## ZrPdAl$_2$ in Cmcm, no. 63
DFT (r2SCAN) results
nearest neighbours (Pd–Al): 2.51 Å
nearest neighbours (Zr–Pd): 2.78 Å

## KLiWS4 in P21/m
r2SCAN+rVV10 results
energy of formation: -1.02 eV per atom

## CaYGa2 in Amm2
DFT (r2SCAN) results
interband ε2 (3 eV): 8.3
interband ε2 (5 eV): 8.7

## Ga$_4$SnSb$_2$Se in I-42m, no. 121
r2SCAN+rVV10 shifted to the HSE06 gap results
refractive index at long wavelengths: 3.74
electronic permittivity: 14.0
refractive index at 589 nm: 4.55
birefringence at long wavelengths: 0.083
birefringence at 589 nm: 0.134
onset of direct absorption at 1 per μm: 0.83 eV

## Sc$_6$AsS$_3$ in P2$_1$/m, no. 11
DFT (r2SCAN) results
elastic constant (C44): 56.2 GPa
elastic constant (C55): 33.8 GPa
elastic constant (C66): 64.8 GPa
elastic constant (C15): 7.4 GPa
elastic constant (C25): 4.2 GPa
elastic constant (C35): -2.5 GPa

## BaPdIO$_6$ in C2, no. 5
DFT (r2SCAN) results
nearest neighbours (I–O): 1.86 Å
nearest neighbours (Pd–O): 2.01 Å
nearest neighbours (Ba–O): 2.67 Å

## Pb2Te2O7 in Cm
DFT (r2SCAN) results
distance to the next valence band: 0.25 eV

## Ca$_2$GaN in Cmcm, no. 63
DFT (r2SCAN) results
quadrupole coupling size (N): 0.398 MHz
highest NQR line (N): 0.315 MHz

## Ba$_4$Mn$_3$CmO$_{12}$ in C2/m, no. 12
r2SCAN+U shifted to the HSE06 gap results
refractive index at 589 nm (along b): 2.44
refractive index at 589 nm (at 34° from a): 2.49
refractive index at 589 nm (at 54° from c): 2.74

## CaPd$_4$Si$_4$ in P4$_2$/nmc, no. 137
DFT (r2SCAN) results
permittivity at 633 nm (ε1): 2.0
permittivity at 633 nm (ε2): 22

## Ag$_2$Zn$_3$ in C2/m, no. 12
DFT (r2SCAN) results
electrons per atom (filled shells, Ag 4d): 9.9
band centre from the Fermi level (filled shells, Ag 4d): -5.41 eV
electrons per atom (filled shells, Zn 3d): 10
band centre from the Fermi level (filled shells, Zn 3d): -7.93 eV

## Rb$_3$TmNb$_2$O$_8$ in P-3m1, no. 164
DFT (r2SCAN) results
hole mass (in the ab plane): 3.8 m_e
hole mass (along c): 3.7 m_e

## Cs$_2$TcBr$_6$ in Fm-3m, no. 225
r2SCAN+rVV10 results
net moment: 0.00 μB per atom

## Gd3IO8 in Cmcm
r2SCAN shifted to the HSE06 gap results
onset of direct absorption at 1 per μm: 4.66 eV
calculated onset above band gap: 0.57 eV
onset of direct absorption at 10 per μm: 5.54 eV
direct absorption at 589 nm: 0.00 per μm
efficiency of an ideal solar cell 0.5 μm thick by direct absorption: 0.0 %

## LaRuSi$_3$ in I4mm, no. 107
DFT (r2SCAN) results
states at the Fermi level: 0.37 per eV per atom

## K$_2$Tl$_2$S$_3$ in C2/m, no. 12
r2SCAN+rVV10 results
mean electron mass: 0.69 electron masses